We ran SevenNet-l3i5 (machine-learned potential) on double perovskite strontium aluminum tantalate (under uniaxial strain of +2% in the [110] direction) and found that its elastic strain energy is 3.801 meV/atom and its uniaxial stress σ (positive in tension) is 4.983 GPa.